DFT results

PET-OMAD-S (machine-learned potential) gives AsIn<sub>5</sub>PSb<sub>3</sub> [Imm2] a shear modulus (Hill average) of 20.76 GPa, a Young's modulus (Hill average) of 54.37 GPa, a Poisson's ratio (Hill average) of 0.309, a Vickers hardness (empirical estimate) of 3.135 GPa, a longitudinal speed of sound in a polycrystal of 3.683 km/s and a transverse speed of sound in a polycrystal of 1.935 km/s.
PET-OMAD-S (machine-learned potential) predicts that B<sub>2</sub>Ga<sub>2</sub>InP<sub>5</sub> [R3m] has a shear modulus (Hill average) of 52.00 GPa, a Young's modulus (Hill average) of 131.7 GPa, an elastic constant C11 of 151.7 GPa, an elastic constant C12 of 55.10 GPa, an elastic constant C13 of 54.85 GPa and an elastic constant C33 of 225.8 GPa.
PET-MAD-S 1.6+D3(BJ) (machine-learned potential) gives MgCd3STe3 [Pm] a shear modulus (Hill average) of 13.70 GPa, a Young's modulus (Hill average) of 37.18 GPa, a highest zone-centre vibration of the computed cell of 314.0 cm⁻¹, a Poisson's ratio (Hill average) of 0.356, a longitudinal speed of sound in a polycrystal of 3.462 km/s and a transverse speed of sound in a polycrystal of 1.635 km/s.
MACE-MPA-0 (machine-learned potential) predicts that CrFe<sub>2</sub>Rh [I4/mmm] has a shear modulus (Hill average) of 85.90 GPa, a Young's modulus (Hill average) of 216.3 GPa, an elastic constant C11 of 216.0 GPa, an elastic constant C12 of 102.3 GPa, an elastic constant C13 of 121.5 GPa and an elastic constant C33 of 224.5 GPa.
MACE-MPA-0 (machine-learned potential) predicts that Ba<sub>2</sub>Cu<sub>3</sub>Ga [Pmm2] has a shear modulus (Hill average) of 15.26 GPa, a Young's modulus (Hill average) of 39.59 GPa, a Poisson's ratio (Hill average) of 0.297, a longitudinal speed of sound in a polycrystal of 3.059 km/s, a transverse speed of sound in a polycrystal of 1.643 km/s and an elastic Debye temperature of 183.9 K.
SevenNet-l3i5 (machine-learned potential) predicts that CoNiRh<sub>2</sub> [C2/m] has a shear modulus (Hill average) of 72.47 GPa, a Young's modulus (Hill average) of 189.9 GPa, a Poisson's ratio (Hill average) of 0.310, a longitudinal speed of sound in a polycrystal of 5.026 km/s, a transverse speed of sound in a polycrystal of 2.635 km/s and an elastic Debye temperature of 374.5 K.
PET-OMAD-S (machine-learned potential) gives AuBr<sub>3</sub>Na<sub>4</sub> [Cmmm] a shear modulus (Hill average) of 10.66 GPa, a Young's modulus (Hill average) of 27.08 GPa, a Poisson's ratio (Hill average) of 0.270, a longitudinal speed of sound in a polycrystal of 2.847 km/s, a transverse speed of sound in a polycrystal of 1.598 km/s and an elastic Debye temperature of 178.1 K.
MACE-MPA-0 (machine-learned potential) gives BaMgTe<sub>2</sub> [R3m] a shear modulus (Hill average) of 17.69 GPa, a Young's modulus (Hill average) of 45.92 GPa, an elastic constant C11 of 58.14 GPa, an elastic constant C12 of 28.67 GPa, an elastic constant C13 of 22.57 GPa and an elastic constant C33 of 77.99 GPa.
DFT-PBEsol gives AsIn<sub>2</sub>N [P-4m2] a shear modulus (Hill average) of 29.95 GPa, a Young's modulus (Hill average) of 80.28 GPa, an elastic constant C11 of 135.3 GPa, an elastic constant C12 of 59.43 GPa, an elastic constant C13 of 70.45 GPa and an elastic constant C33 of 92.92 GPa.
PET-OMat-S (machine-learned potential) gives MoNbSi<sub>8</sub>W<sub>2</sub> [Cmmm] a shear modulus (Hill average) of 153.1 GPa, a Young's modulus (Hill average) of 365.9 GPa, a Poisson's ratio (Hill average) of 0.195, a longitudinal speed of sound in a polycrystal of 7.217 km/s, a transverse speed of sound in a polycrystal of 4.442 km/s and an elastic Debye temperature of 606.4 K.
MACE-MPA-0 (machine-learned potential) predicts that IrCu3Ag2 [P-3m1] has a shear modulus (Hill average) of 47.82 GPa, a Young's modulus (Hill average) of 127.9 GPa, an elastic constant C11 of 238.5 GPa, an elastic constant C12 of 112.2 GPa, an elastic constant C13 of 73.26 GPa and an elastic constant C33 of 196.8 GPa.
PET-OMAD-S (machine-learned potential) gives C<sub>2</sub>NbTa<sub>3</sub> [Pm] a shear modulus (Hill average) of 101.8 GPa, a Young's modulus (Hill average) of 264.6 GPa, a Poisson's ratio (Hill average) of 0.300, a longitudinal speed of sound in a polycrystal of 5.161 km/s, a transverse speed of sound in a polycrystal of 2.758 km/s and an elastic Debye temperature of 383.8 K.
PET-MAD-S 1.6 (machine-learned potential) gives CdZn3STe3 [R3m] a shear modulus (Hill average) of 22.11 GPa, a Young's modulus (Hill average) of 57.64 GPa, an elastic constant C11 of 81.80 GPa, an elastic constant C12 of 32.13 GPa, an elastic constant C13 of 30.31 GPa and an elastic constant C33 of 90.89 GPa.
PET-OMAD-S (machine-learned potential) predicts that AuPd<sub>2</sub>Sr [R-3m] has a shear modulus (Hill average) of 25.67 GPa, a Young's modulus (Hill average) of 67.20 GPa, an elastic constant C11 of 164.7 GPa, an elastic constant C12 of 64.24 GPa, an elastic constant C13 of 11.01 GPa and an elastic constant C33 of 80.47 GPa.
DFT-PBEsol gives AgHg<sub>2</sub>InS<sub>2</sub>Se<sub>2</sub> [Cm] a shear modulus (Hill average) of 13.73 GPa, a Young's modulus (Hill average) of 37.71 GPa, a highest zone-centre vibration of the computed cell of 279.7 cm⁻¹, an energy of mixing from AgHg2InS4 and AgHg2InSe4 in the Cm structure of 10.84 meV/atom, a Poisson's ratio (Hill average) of 0.373 and a longitudinal speed of sound in a polycrystal of 3.180 km/s.
SevenNet-l3i5 (machine-learned potential) predicts that Ir<sub>3</sub>LaTi<sub>2</sub> [P4/mmm] has a shear modulus (Hill average) of 26.71 GPa, a Young's modulus (Hill average) of 76.04 GPa, an elastic constant C11 of 177.2 GPa, an elastic constant C12 of 153.8 GPa, an elastic constant C13 of 145.9 GPa and an elastic constant C33 of 265.9 GPa.
MACE-MPA-0 (machine-learned potential) predicts that BaCu<sub>4</sub>P<sub>2</sub> [R-3m] has a shear modulus (Hill average) of 30.48 GPa, a Young's modulus (Hill average) of 81.50 GPa, an elastic constant C11 of 147.6 GPa, an elastic constant C12 of 68.96 GPa, an elastic constant C13 of 44.42 GPa and an elastic constant C33 of 141.8 GPa.
PET-OMAD-S (machine-learned potential) predicts that L12 TiZn<sub>3</sub> has a shear modulus (Hill average) of 49.04 GPa, a Young's modulus (Hill average) of 125.0 GPa, an elastic constant C11 of 126.3 GPa, an elastic constant C12 of 75.52 GPa, an elastic constant C44 of 76.03 GPa and a Poisson's ratio (Hill average) of 0.275.
DFT-r2SCAN predicts that Ge<sub>3</sub>O<sub>8</sub>Sn [Pmmm] has a shear modulus (Hill average) of 126.9 GPa, a Young's modulus (Hill average) of 323.3 GPa, a Poisson's ratio (Hill average) of 0.274, a longitudinal speed of sound in a polycrystal of 7.989 km/s and a transverse speed of sound in a polycrystal of 4.458 km/s.
PET-OMat-S (machine-learned potential) gives HfN<sub>2</sub>Zr<sub>5</sub> [C2] a shear modulus (Hill average) of 67.46 GPa, a Young's modulus (Hill average) of 173.9 GPa, a highest zone-centre vibration of the computed cell of 503.4 cm⁻¹, an energy of mixing from Hf3N and Zr3N in the P6322 structure of -1.007 meV/atom, a Poisson's ratio (Hill average) of 0.289 and a longitudinal speed of sound in a polycrystal of 5.471 km/s.
PET-OMat-S (machine-learned potential) predicts that AgCuGeHgTe<sub>4</sub> [I-4] has a shear modulus (Hill average) of 15.96 GPa, a Young's modulus (Hill average) of 42.47 GPa, an elastic constant C11 of 55.88 GPa, an elastic constant C12 of 35.82 GPa, an elastic constant C13 of 35.34 GPa and an elastic constant C33 of 52.33 GPa.
MACE-MPA-0 (machine-learned potential) predicts that Mg2ScTaO6 [R3] has a shear modulus (Hill average) of 86.81 GPa, a Young's modulus (Hill average) of 220.0 GPa, an elastic constant C11 of 283.6 GPa, an elastic constant C12 of 109.3 GPa, an elastic constant C13 of 94.40 GPa and an elastic constant C33 of 256.1 GPa.
DFT-PBEsol predicts that InO<sub>4</sub>Ta [Cmmm] has a shear modulus (Hill average) of 79.70 GPa, a Young's modulus (Hill average) of 209.7 GPa, a Poisson's ratio (Hill average) of 0.316, a longitudinal speed of sound in a polycrystal of 6.066 km/s and a transverse speed of sound in a polycrystal of 3.148 km/s.
DFT-PBEsol gives K<sub>2</sub>S<sub>2</sub>Se<sub>2</sub>SnTh [P2/m] a shear modulus (Hill average) of 21.21 GPa, a Young's modulus (Hill average) of 53.35 GPa, a highest zone-centre vibration of the computed cell of 266.5 cm⁻¹, an energy of mixing from K2ThSnSe4 and K2ThSnS4 in the P2/m structure of 21.12 meV/atom, a Poisson's ratio (Hill average) of 0.258 and a longitudinal speed of sound in a polycrystal of 3.732 km/s.